DFT results

At the HSE06 level, orthorhombic CuMnCrO4 (001) (space group Imma) (Cu termination above 2 O, from the bulk band edges) shows an electron affinity of 4.28 eV.

At the r2SCAN+U level, the (110) surface of Sr2FeNbO6 (space group Fm-3m) (ending in half a plane of O over Sr2FeNbO2, from the bulk band edges) shows an electron affinity of 4.04 eV.

According to r²SCAN, monoclinic Ba7In2Se6F8 (010) (space group C2/m) (Ba7In2Se6F8 termination above Ba7In2Se6F8, from the bulk band edges) has an electron affinity of 2.67 eV.

According to HSE06, monoclinic KPO3NH3 (010) (space group P21/c) (3 O termination above PH3, from the bulk band edges) has an electron affinity of 1.19 eV.

According to HSE06, stannite-type Cu2CdSiTe4 (101) (half a layer of Cd termination above Te, from the bulk band edges) has an electron affinity of 3.88 eV.

According to HSE06, tetragonal PtVO4 (100) (space group I41md) (O termination above PtVO2, from the bulk band edges) has an electron affinity of 4.89 eV.

At the HSE06 level, the (201) surface of BaPd2S4 (space group P21/m) (ending in S (out of 3 S) over S, 2 S (out of 3 S) and BaPd, from the bulk band edges) shows an electron affinity of 3.86 eV.

At the HSE06 level, orthorhombic Ru2Ge3 (010) (space group Pbcn) (Ru termination above RuGe2, from the bulk band edges) shows an electron affinity of 3.78 eV.